DFT results

MgKP (space group P4/nmm), neutral potassium vacancy, 24-atom cell, μ<sub>i</sub> = μ<sub>i</sub>(pure element)
functional: LDA
remark: doubtful: it includes the strain energy of another functional's geometry
formation energy: 2.18 eV

SnPbSe<sub>2</sub> (space group P4/nmm), (100) face, 6.5 Å thick
functional: GGA-PBEsol
remark: doubtful: it includes the strain energy of another functional's geometry
surface energy: 0.54 J/m2

gallium phosphide, silicon at the gallium position, 12.5% Si substitution
functional: HSE06
theoretical widest gap near the Fermi level: 1.850 eV
theoretical gap between filled and empty levels: 0.000 eV
experimental value: undoped GaP (sphalerite, F-43m): band gap = 2.24 eV (298 K)

GaTe, sheet
functional: GGA-PBE
lattice constant a: 4.137 Å
lattice constant b: 23.91 Å
mean distance to the nearest neighbour: 2.581 Å
height between the outermost atoms: 5.463 Å
mean distance from Te to its 3 nearest neighbours: 2.704 Å

A15 GaMo<sub>3</sub>, silicon at the gallium position, 1 of 8 replaced
functional: r²SCAN
density of states within about 0.4 eV of the Fermi level: 0.433 states/eV per atom

MoReP<sub>2</sub>I<sub>2</sub> (space group Pmc2<sub>1</sub>)
functional: optB88-vdW
theoretical band gap: 0.00 eV

rhodium(III) oxide (space group R-3c), (0001) face, 4.7 Å thick
functional: GGA-PBE
work function: 5.11 eV

titanium monosilicide, (010) film, thickness t ≈ 8 Å
functional: GGA-PBE
work function: 3.58 eV

ordered In<sub>0.2</sub>Al<sub>0.8</sub>P (space group R3m)
functional: PET-OMat-S (machine-learned potential)
formation energy: -0.53 eV/atom

ordered Hf<sub>0.5</sub>Zr<sub>0.5</sub> (space group P-6m2)
functional: r²SCAN
density of states within about 0.4 eV of the Fermi level: 0.863 states/eV per atom

B1 cesium chloride, (110) face, 12.2 Å thick
functional: GGA-PBEsol
mean distance to the nearest neighbour: 3.367 Å
distance between the film's outermost nuclei: 9.590 Å
shortest distance between two atoms: 3.347 Å

Y2Al2GeSi (space group Amm2)
functional: GGA-PBEsol
theoretical band gap: 0.00 eV

ordered TiSe<sub>0.5</sub>S<sub>1.5</sub>, sheet
functional: HSE06
theoretical band gap: 1.31 eV

ordered AgInSe<sub>1.5</sub>S<sub>0.5</sub> (space group C2)
functional: SevenNet-0 (machine-learned potential)
transverse speed of sound in a polycrystal: 1.454 km/s
elastic Debye temperature: 160.8 K

InGaN2, (11-20) film, about 8 Å thick (on the ordered crystal's own axes), with Sc for the outermost In
functional: rSCAN
electron affinity: 2.85 eV

Al<sub>2</sub>CaSi<sub>2</sub> (space group P-3m1), (11-20) face, 4.1 Å thick
functional: PBE+D4
ionization potential: 4.38 eV

C15 Fe<sub>2</sub>Lu, ruthenium at the iron position, 1 of 16 replaced
functional: PET-OMat-S (machine-learned potential)
substitution energy: -0.48 eV

FeCoNi (space group Imm2), (100) surface, 4.9 Å film
functional: RPBE
density of states within about 0.2 eV of the Fermi level: 1.204 states/eV per atom
spin polarisation near the Fermi level: -76.88 %
largest spin moment on one atom: 3.037 μB

AuMgPt4 (space group Pm)
functional: GGA-PBEsol
theoretical band gap: 0.00 eV

W<sub>4</sub>Ti (space group C2/m), (100) face, 12.9 Å thick
functional: GGA-PBE
mean distance to the nearest neighbour: 2.640 Å
distance between the film's outermost nuclei: 11.28 Å
shortest distance between two atoms: 2.537 Å

ordered InSe<sub>0.75</sub>S<sub>0.25</sub> (space group Cm), sheet, layer count 1
functional: HSE06@PBE
remark: doubtful
electron affinity: 4.16 eV

rocksalt tin selenide, (110) face, 10.5 Å thick
functional: rev-vdW-DF2
remark: doubtful
work function: 4.35 eV
experimental value: SnSe (Pnma): work function = 3.9 eV

ordered Sc<sub>0.5</sub>Al<sub>0.5</sub>N (space group R-3m), (11-20) face, 4.5 Å thick
functional: LDA
remark: doubtful: it includes the strain energy of another functional's geometry
surface energy: 3.35 J/m2

ordered Ba<sub>1.5</sub>Sr<sub>0.5</sub>ScNbO<sub>6</sub> (space group P4mm)
functional: LDA
remark: doubtful
electron effective mass: 0.41 m_e